Computed values

Zn3FeY4Dy6 (P63/mmc); DFT (PBE); formation energy: -0.2 eV/atom
ditungsten nitride (P-31m); MACE-MPA-0 (machine-learned potential); formation energy: -0.1 eV/atom [expt.: W2N (Fm-3m): formation enthalpy -71.9 kJ/mol]
Zr2LaNaO6 (P4/mmm); DFT (PBE); formation energy: -3.2 eV/atom
ReSeTe (P-6m2); rev-vdW-DF2; formation energy: 0.1 eV/atom
SbAlPAs (P3m1); SCAN (remark: doubtful: it includes the strain energy of another functional's geometry); formation energy: -0.1 eV/atom
galena (lead sulfide); DFT (PBEsol); formation energy: -0.6 eV/atom [expt.: formation enthalpy -100 kJ/mol, or -0.518 eV/atom (298 K)]
silver gallium telluride (Ama2); PET-OMat-S (machine-learned potential); formation energy: -0.2 eV/atom [expt.: AgGaTe2 (I-42d): formation enthalpy -140.2 kJ/mol]
LiRuGa2 (Fm-3m); DFT (PBEsol); formation energy: -0.3 eV/atom
Ge3C (P21/m); vdW-DF-cx (remark: doubtful: it includes the strain energy of another functional's geometry); formation energy: 0.8 eV/atom
WSSe, ultrathin sheet; DFT (PBEsol); formation energy: -0.8 eV/atom
ZrTiSi4 (Amm2); DFT (PBE) (remark: doubtful: it includes the strain energy of another functional's geometry); formation energy: -0.6 eV/atom
NiIr2Si6 (Immm); MACE-MPA-0 (machine-learned potential); formation energy: -0.5 eV/atom